First-principles data

| compound | space group | case | method | calculated bandgap energy [eV] |
|---|---|---|---|---|
| Mg₄Pd₃In | #123 | uniaxial [001] strain of +2.4% | GGA-PBEsol | 0.00 |
| Sr2CdZnO2S2 | P3m1 | - | HSEsol | 3.13 |